* amorphous Al2O3 on amorphous In3GaZn2O8, W on In's site with added H (charge +4; 7.1 Å into the amorphous In3GaZn2O8 from the interface; nearest its centre are O at 0.9 Å, W at 1.5 Å and H at 1.5 Å) in a stack: PBEsol on HSE06 geometries (remark: atoms' shifts narrowly missed their lab check; one small model of the interface; includes a wider rearrangement of the stack) initial-state contribution to the defect-induced In 3d binding-energy shift of an atom 3.5 Å from the defect's center 0.87 eV, initial-state contribution to the defect-induced Zn 2p binding-energy shift of an atom 3.9 Å from the defect's center 0.98 eV, initial-state contribution to the defect-induced O 1s binding-energy shift of an atom 4.0 Å from the defect's center 0.80 eV, initial-state contribution to the defect-induced In 3d binding-energy shift of an atom 4.0 Å from the defect's center 1.12 eV, initial-state contribution to the defect-induced O 1s binding-energy shift of an atom 4.6 Å from the defect's center 1.16 eV